Calculated properties

| crystal | symmetry | system | method | remark | result |
|---|---|---|---|---|---|
| cubic yttrium oxide | Ia$\bar{3}$, cubic | Va$_{\mathrm{Y}}$, Y site surrounded by 6 O atoms averaging 2.28 Å away, m$_{tot}$(q = 0) = 1 μB, m$_{tot}$(q = -1) = 0 μB | HISS | one charge is never the lowest (negative U); such barriers missed their lab check, and real ones can be far lower | electron capture barrier E$_{b}$ (classical, CCD, initial charge state q = 0) 0.78 eV; Marcus electron-capture barrier, q = 0 0.70 eV |
| monoclinic ZrO2 | P21/c | Al on Zr's site next to Ga on Zr's site, charge -1, spin 1/2, about C1 symmetry, nucleus: Zr with 7 O at 2.05 to 2.35 Å, 4.89 Å from the atom with the most spin | DD-PBE0 on HSE06 geometries | this charge is never the stable one; the isotropic part lacks core polarization | ⁹¹Zr dipolar hyperfine term T (A∥ = a$_{iso}$ + 2T) -0.41 MHz |
| niobium disilicide | P6$_{2}$22, hexagonal | freestanding nanowire (growth direction [2$\bar{1}$$\bar{1}$0], diameter 1.08 nm), Nb$_{10}$Si$_{20}$ per period, 30 atoms in total | RPBE on rescaled r2SCAN geometries | partly reconstructed from the ideal cut; functionals differ widely on its moments; its moments gain little, and may vanish with more k-points | Fermi-level DOS per atom 0.493 states/(eV atom) |
| one Kr atom on free-standing graphene with a 16-atom hole (four rings, fused as in pyrene) whose 10 rim atoms are replaced by O | - | - | r2SCAN+rVV10 | r2SCAN+rVV10 missed its lab check on the few such cases measured | adsorption energy at the physisorption minimum (negative for binding) -0.111 eV |
| amorphous In-Ga oxide (In:Ga = 1:2) | - | Ga atom (bonded to 4 O; to 5 O without the defect; 2.03 Å from the defect) at an O vacancy (charge +2; the missing O was bonded to 1 In and 2 Ga; nearest metals Ga at 2.0 Å, Ga at 2.1 Å, In at 2.2 Å, Ga at 3.3 Å and Ga at 3.5 Å) | r2SCAN meta-GGA | such values missed their lab check; a learned potential made the glass | NQCC C_Q for Ga-71 -11.1 MHz; η (EFG) 0.19 |
| h-boron nitride | P6$_{3}$/mmc, hexagonal | Va$_{\mathrm{B}}$-N$_{\mathrm{B}}$, at the measured lattice, charge 0, spin 1/2, about Cs symmetry, nucleus: B with 3 N at 1.39 to 1.47 Å, 1.39 Å from the atom with the most spin | HSE06 hybrid DFT | in a test radical the isotropic part was over 25% off the all-electron value | ¹¹B isotropic HFCC -9.53 MHz; A$_{dip}$(¹¹B) (A∥ = A$_{iso}$ + 2A_dip) 3.73 MHz |
| interfacial Co in the Cu(111)/Al$_{2}$O$_{3}$(0001) coincidence interface (alpha polymorph of Al$_{2}$O$_{3}$, O-terminated) | - | lowest-energy site, one solute atom per 0.72 nm², 13:4 surface unit cell match, twist angle 13.9°, Al$_{2}$O$_{3}$ strain -4.2% and -4.2% | r2SCAN meta-GGA | an idealized interface, with no sites tried inside the Al2O3; the host has moments that may be an artifact | d$_{min}$(Co-O) at the Co solute 1.89 angstrom; d$_{min}$(Co-Cu) at the Co solute 2.40 angstrom; Bader charge of the Co solute 0.99 e; Hirshfeld magnetic moment of the Co solute 2.39 μB; Co solute Voronoi volume 10.4 Å³ |
| zinc diffusion along the Σ11 (113)[1$\bar{1}$0] symmetric tilt grain boundary in face-centered cubic rhodium | - | - | DFT (PBEsol) | the same calculation in r2SCAN missed its lab check | [1$\bar{1}$0] diffusion activation energy, migration plus any defect formation 2.59 eV; [33$\bar{2}$] diffusion activation energy, migration plus any defect formation 3.45 eV; activation energy in the easiest direction minus the bulk value -1.22 eV; activation enthalpy of s·δ·D$_{gb}$ relative to volume diffusion, lowest-energy direction -1.37 eV |
| 4H-silicon carbide | P6$_{3}$mc, hexagonal | Rh$_{\mathrm{Si}}$, 4H polytype, charge -1, spin 1, on the hexagonal site of Si, about Cs symmetry, nucleus: Rh with 4 C at 2.01 to 2.08 Å, part of the defect and with the most spin | r2SCAN on HSE06 geometries | transition-metal guests' couplings missed their lab check; the ground state is unsure; the orbital term is left out, and may be large | Fermi contact hyperfine coupling of ¹⁰³Rh 22.9 MHz; anisotropic ¹⁰³Rh hyperfine constant b (A∥ = a + 2b) 8.89 MHz |
| decomposition of the ZnI adsorbate to Zn and I adatoms on molybdenum (110) | - | - | RPBE//rev-vdW-DF2 | a bond is so stretched that an adsorbate may be little more than its pieces | transition-state energy relative to the adsorbed reactant 0.00 eV |
| surface step Al(N(CH$_{3}$)$_{2}$)3* + CuI* → Al(N(CH$_{3}$)$_{2}$)3I* + Cu* at θ-CuAl$_{2}$ (101), Al/Cu termination | - | - | RPBE//rev-vdW-DF2 | this method puts whole depositions too far uphill | surface reaction energy ΔE, each adsorbate in its own cell 0.55 eV |
| zircon-type ZrSiO$_{4}$ | - | Va$_{\mathrm{O}}$-Al$_{\mathrm{Si}}$, charge +1, atom: Zr with 7 O at 2.02 to 2.28 Å, 2.3 Å from the defect | HSE06 ΔSCF on r2SCAN geometries | such values missed their lab check, which had only other elements | Zr 3d BE shift vs. pristine crystal 0.53 eV |
| amorphous In-Ga-Zn-O (In:Ga:Zn = 2:3:1) | - | Ga atom (neighbours O at 1.82, 1.87 and 1.89 Å; nearest metal Zn at 2.79 Å; 2.0 Å from the defect) with the most spin in its sphere at an O vacancy (charge +1; the missing O was bonded to 1 In and 2 Ga; nearest metals In at 1.4 Å, Ga at 2.0 Å, Ga at 2.4 Å, In at 3.3 Å and Zn at 3.5 Å) | LAK on r2SCAN geometries | not checked against measurements; a learned potential made the glass; the isotropic part lacks core polarization; this form is never the stable one in HSE06 | A$_{iso}$(⁶⁹Ga) 1384 MHz; gallium-69 principal hyperfine value of least magnitude 1317 MHz; principal value of A(⁶⁹Ga) with the second-largest magnitude 1319 MHz; principal value of A(⁶⁹Ga) with the largest magnitude 1517 MHz |
| TiAlN$_{2}$ | I4$_{1}$/amd, tetragonal | one S atom captured by the Al monovacancy, S coordinated to 2 N, one Ti atom shifted from its own site onto the Al sublattice, vacancy formation energy included, S referenced to S$_{2}$ gas and removed Al to elemental Al | r2SCAN+rVV10 on rescaled r2SCAN geometries | not checked against measurements | solution energy without ZPE correction 5.37 eV; solution energy with zero-point vibrational energy (ZPVE) evaluated at the r2SCAN level 5.42 eV |
| sphalerite-type cadmium telluride | - | Va$_{\mathrm{Te}}$-Va$_{\mathrm{Te}}$, charge +2, atom: Cd with 1 Cd at 2.76 Å and 2 Te at 3.01 Å, part of the defect | HSE06 ΔSCF on r2SCAN geometries | such values missed their lab check, which had only other elements | Cd 3d BE shift vs. pristine crystal 0.28 eV |
| amorphous In-Ga-Zn-O (In:Ga:Zn = 2:1:1) | - | In atom (bonded to 7 O; 3.90 Å from the defect) at an O vacancy holding one H (charge -1; as H on metal; the missing O was bonded to 1 In, 2 Ga and 1 Zn; nearest metals Ga at 1.6 Å, Ga at 1.6 Å, Zn at 2.1 Å, In at 2.1 Å and In at 3.7 Å) | r2SCAN meta-GGA | such values missed their lab check, which had only other elements; a learned potential made the glass; it may ionize in a larger cell; metals trap two of the electrons, and in HSE06 such forms are almost never as stable as charge +1 | quadrupole coupling constant C_Q of ¹¹⁵In -334 MHz; η (EFG) 0.83 |
| reaction Co(tmeda)Cl2* → CoCl2* + tmeda* on Si-terminated CoSi2(111) precovered with 2.7 N(CH3)2 per nm² | - | 1.49 nm² cell, tmeda: tetramethylethylenediamine | rev-vdW-DF2 | this method missed its lab check on clean surfaces' barriers; DFT didn't follow the whole path; further bonds break past the saddle | apparent activation barrier, referenced to the gas-phase reactant -1.00 eV |
| GaF$_{3}$ (01$\bar{1}$2) with one GaF$_{3}$ unit added | - | ligand transfer F* + AlCl(CH3)2 → CH3* + AlFCl(CH3), which hands CH3 to the added Ga atom (originally bonded to 6 F), 2.01 nm² supercell | RPBE//r2SCAN+rVV10 | not checked against measurements | reactant adsorption energy before reaction (negative means binding) -1.07 eV; energy of the separated products relative to the separated reactants -1.53 eV; reaction energy to the adsorbed products, referenced to the separated reactants, excluding desorption -1.19 eV; desorption energy of the product molecule -0.34 eV |
| reactant complex of the gas-phase addition Nb((CH3)3CN)(N(CH3)2)3 + SiH2Cl2 → Nb(SiH2ClNC(CH3)3)(N(CH3)2)3Cl | - | total electron spin 0 | ωB97M-V//ωB97X-D3(BJ) | not checked against measurements | ΔH(298 K) relative to separated reactants -48.3 kJ mol⁻¹ |
| the transition state of the gas-phase abstraction Rh(MeCp)(chd) + CH3 → Rh(cyclo[C(CH2)CHCHCHCH])(chd) + CH4 | - | doublet path; chd: 1,3-cyclohexadiene | ωB97X-D3(BJ) | - | interatomic distance R(C-H) of the cleaving bond 1.28 angstrom; MBO of the breaking C–H bond 0.58; C···H separation in the nascent bond 1.42 angstrom; MBO(C···H) for the bond being formed 0.48 |
| β-silicon nitride | P6$_{3}$/m, hexagonal | Ge$_{\mathrm{Si}}$-B$_{\mathrm{Si}}$, most stable geometry for each charge state | r2SCAN meta-GGA | the supercell may bias an open shell's anisotropy; not checked against measurements | algebraically smallest eigenvalue of P$_{ij}$, the elastic dipole tensor, in the 0 charge state (positive if the crystal expands) -8.8 eV; second-largest principal component of the elastic dipole tensor for charge state 0 (positive if the defect expands the lattice) -3.3 eV; largest principal value of the elastic dipole tensor in charge state 0 (positive for lattice expansion) -1.3 eV |
| bare rutile SnO$_{2}$(110) | - | band of the Sn-Cl stretch of Cl bonded to Sn (one mode per cell) at the reacting site after the step MoO2Cl2 → MoO2Cl* + Cl*, 1.3 nm² surface cell | rev-vdW-DF2 | not checked against measurements; the product may have lower forms; less sure, as it couples to atoms that were held | surface-normal component of the infrared intensity per cell 14 km/mol |
| aqueous cleavage of the Si-O bond of Si(OH)3-OB(OH)3⁻ (a cluster model of borosilicate glass) by F⁻ with NH4⁺ | - | associative mechanism, 3 additional explicit waters, preformed etchant complex at 1 mol/L | PBE0-D3(BJ)/SMD//B3LYP-D4 | this method missed its lab check | Δ‡G at 25 °C (greatest increase from the reactants or any preceding local minimum) 52.4 kJ mol⁻¹; log10 of the Eyring rate constant per bond (s⁻¹) at 25 °C and 1 M preassociated etchant 3.6 |
| diamond-cubic Ge | Fd-3m | Ag on Ge's site, at the measured lattice, charge -2, spin 1/2, about Cs symmetry, nucleus: Ge with 4 Ge at 2.45 to 2.46 Å, 4.01 Å from the atom with the most spin, mean of 2 alike | HSE06 hybrid DFT | probably depends on the cell's size; sensitive to the k-mesh; the isotropic part lacks core polarization | germanium-73 hyperfine tensor eigenvalue closest to zero -7.92 MHz; ⁷³Ge A-tensor principal component (second largest in magnitude) -8.18 MHz; largest-magnitude principal value of the ⁷³Ge hyperfine tensor -14.0 MHz |
| the gas-phase protolysis WH2Cp2 + CH3C(O)OH → WH2(CH3C(O)O)Cp + CpH | - | - | transition-state theory with Eckart tunneling on PBE0-D3(BJ)//ωB97X-D3(BJ) | the same calculation in ωB97M-V missed its lab check on rates | log10(k$_{∞}$/cm³ molecule⁻¹ s⁻¹) at 100 °C -34.8; log10(k$_{∞}$/cm³ molecule⁻¹ s⁻¹) at 200 °C -30.6; log10(k$_{∞}$/cm³ molecule⁻¹ s⁻¹) at 300 °C -27.9; log10(k$_{∞}$/cm³ molecule⁻¹ s⁻¹) at 400 °C -25.9 |
| Si0.5Ge0.5(100), with OH on each dimer's Si and H on its Ge, on alternate sides of the row | - | C atom (in C2H5; bonded to 3 H and C) of reacted AlEt3 (split into C4H11AlO (with OH from the slab, with no bond to the surface) and C2H5 (on Si)), coverage 0.82 per nm² | r2SCAN+rVV10 | one random arrangement of the alloy; other products may be lower | r(C-H) 1.09 angstrom; d(C–C) 1.53 angstrom; vertical position with respect to the top non-H surface atom prior to adsorption 1.2 angstrom |
| the aqueous cleavage of the Ge-Ge bond of Ge(GeH3)2(OH)-GeH3 (a cluster model of germanium) by HF with H3O⁺ | - | 3 further explicit waters, etchant at 1 mol/L, its parts already together, associative path | ωB97M-V/C-PCM//B3LYP-D4 | this method missed its lab check; the change with temperature is unreliable; ωB97M-V's barriers for Ge and SiGe are far above those from measured etch rates | log10 of the Eyring rate constant per bond (s⁻¹) at 80 °C and 1 M preassociated etchant -13.8 |
| reaction 1/3 [CuI]3(g) + SiH(CH3)3(g) → Cu(s) + SiI(CH3)3(g) + 1/2 H2(g) | - | - | ωB97M-V with measured sublimation enthalpies | this method missed its lab check | enthalpy of reaction at 298 K -0.60 eV |
| dissociation of adsorbed cyclo[CH$_{2}$CH$_{2}$CH$_{2}$CH$_{2}$CH] into cyclo[CH$_{2}$CH$_{2}$CH$_{2}$CHCH]* and H* on Al/Ru-terminated RuAl(110) | - | - | harmonic transition-state theory on rev-vdW-DF2 | this method missed its lab check on barriers | log10(k$_{f}$/s⁻¹) at 200 °C 13.0; log10(k$_{f}$/s⁻¹) at 300 °C 13.1; log10(k$_{f}$/s⁻¹) at 400 °C 13.1; log10 k$_{b}$ (s⁻¹ per site, unit coverages) at 300 °C 8.1 |
| hydroxylated wurtzite ZnO(10-10), with 3.0 terminal OH, 3.0 bridging OH and 3.0 H2O per nm² | - | etch step *Zn + *OH + HF(g) + H2O(g) → *Zn-F + H2O(g) + H2O(g) (HF turning OH into H2O, with H2O as the proton's relay), 1.34 nm² cell | HSE06-D3(BJ)//r2SCAN+rVV10 | - | lowest unoccupied energy level of the slab relative to vacuum after the reaction step and removal of any gaseous product -3.97 eV |
| trinickel aluminide | Pm$\bar{3}$m, cubic | S$_{\mathrm{i}}$, lowest-energy site, S coordinated by 6 Ni, S from H$_{2}$S with H$_{2}$ released | r2SCAN+rVV10 on rescaled r2SCAN geometries | not checked against measurements; run without spin, though r2SCAN would give the crystal moments | solution energy without ZPE correction 1.35 eV; solution energy with zero-point vibrational energy (ZPVE) evaluated at the r2SCAN level 1.30 eV |
| chlorine incorporated in place of oxygen in an amorphous In-Zn-O network (In-to-Zn ratio of 1 to 5) | - | O site, d(O–Zn) = 1.96, 1.98, 2.00 Å and d(O–In) = 2.23 Å in the defect-free cell | DD-PBE0 | a learned potential made the glass; not checked against measurements; one site in one model | Fermi level, counted upwards from the conduction band minimum, at which the ion takes two electrons and parts into a neutral O vacancy and a distant ion (charge +1) 0.49 eV |